First-principles data

crystal; space group; system; functional; result
(0 0 1) Li5Ga6 surface; Cmmm; -; r²SCAN; E_surf 0.59 J m-2
Rb2Li2SiO4; P-1; -; r²SCAN; "shear modulus μ 26 GPa; Young's modulus 67 GPa"
RbCaAs; P6_3/mmc; -; r2SCAN+rVV10; "calculated density 3.92 g cm⁻³; ΔE vs. competing phases 173 meV atom⁻¹; cohesive energy (E_coh) 2.91 eV atom⁻¹"
DyRu2B; Pnma; -; r2SCAN+DMFT at 600 K with a fixed double counting; change in resistivity ρ on lowering the assumed scattering rate from Γ to Γ/10 86 %
CrV(P2O7)2; P1; -; Boltzmann equation in r2SCAN+U; "coherence fraction κ_C/κ_L at 600 K (r2SCAN+U, BTE) 32.69 %; mean fractional linewidth ⟨Γ/ω⟩ at T = 600 K from the r2SCAN+U phonon Boltzmann equation 3.61 %"
Al3BN4; Cm; -; HSE; calculated bandgap energy 5.31 eV
rubidium stannate (Rb2SnO3); Cmcm; -; HSEsol; calculated bandgap energy 4.02 eV
MgZnO2; P3m1; -; r²SCAN; "hydrostatic piezoelectric charge coefficient 2.3 pC/N; minimum principal strain per unit electric field along the polar axis -7.1 pC/N; max. piezoelectric shear coefficient d_shear 20.2 pC/N; maximum thickness-shear mode (TSM) coupling k² 21.7 %"
(10-10) Ba3BiN surface; P6_3/mmc; -; r2SCAN+rVV10; E_surf 0.55 J m-2
BiInO4; Cmmm; -; Meep, on r2SCAN; "image contrast of the mask's dense lines 99.9 %; mask-induced best-focus difference between two pitches 16.2 nm"
ZnAlAsS; Pmn2_1; -; r2SCANh; total (electronic + ionic) dielectric constant 9.4
RbAlF4; P4/mbm; -; r2SCAN+rVV10; net magnetization 0.00 μ_B/atom
AgCuCdSiTe4; I-4; -; r²SCAN; E_form -0.23 eV atom⁻¹
stannite CuZn2InS4; I-42m; -; HSE; calculated bandgap energy 2.09 eV
InGeTe; R-3m; -; vdW-DF3-opt2; E_form -0.16 eV atom⁻¹
Nb2PS10; P2_12_12; -; r2SCAN+D4; "shear modulus μ 11 GPa; Young's modulus 26 GPa"
NaNdBr4; P2/c; -; r2SCAN+rVV10; volume 33.0 Å3/atom
(0 4 1) Cr2AlB2 MAB phase surface; -; -; r²SCAN; E_surf 2.28 J m-2
Y2PS; R-3m; -; r2SCAN, with independent particles; "Im(ñ) of the film at 365 nm 1.15; real part of the film's complex refractive index at 365 nm 2.63"
K2Fe4O7; P-31m; -; r2SCAN+U; "largest atomic magnetic moment 3.98 μ_B; magnetization 0.00 T; energy by which FM order is favored over the best competing order -269 meV per magnetic atom"
Ag2InGaO4; P-3m1; -; HSE; calculated bandgap energy 1.75 eV
AgCuMgSiTe4; I-4; -; strained cells' stresses (r2SCAN+rVV10); AMSET input longitudinal modulus 74 GPa
CsCl-type VFe; -; -; r²SCAN; E_form -0.06 eV atom⁻¹
AgMgGaTe3; C222_1; temperature: 300; r2SCAN+rVV10; κ_L along c at 300 K (r2SCAN-BTE) 2.01 W/m·K
CsTlCaO3; C2/c; -; r²SCAN; r2SCAN-calculated ε_inf 4.02
Cu2SiSe3; Cc; (010) surface; r2SCAN+D4; ionization energy 5.09 eV
CaZrGeO5; P-1; -; an optimally tuned hybrid with spin-orbit coupling; calculated bandgap energy 6.59 eV
Mg5Sn2; P42/mnm; -; r2SCAN+rVV10; volume 24.3 Å3/atom
zincblende zinc telluride; -; -; perturbation theory (r2SCAN); ion-clamped dielectric constant passed to AMSET 7.8
HgCdTeS; I2_12_12_1; -; r2SCAN+rVV10; K_0 51 GPa
(2 0 -1) LiMgAg4 surface; C2/m; -; r²SCAN; E_surf 0.89 J m-2
MgHgTe2; I-42d; temperature: 300; Boltzmann equation in r2SCAN; "direction-averaged lattice contribution to the thermal conductivity at 300 K from Boltzmann transport theory at the r2SCAN level 0.79 W/m·K; lowest directional κ_L at 300 K (r2SCAN, phonon BTE) 0.79 W/m·K; ratio of maximum to minimum directional lattice thermal conductivity at 300 K from the Boltzmann transport equation with the r2SCAN functional 1.01; average relative linewidth ⟨Γ/ω⟩ at 300 K from the r2SCAN phonon Boltzmann equation 4.41 %; relative coherence contribution to the lattice thermal conductivity at 300 K (BTE, r2SCAN) 10.39 %"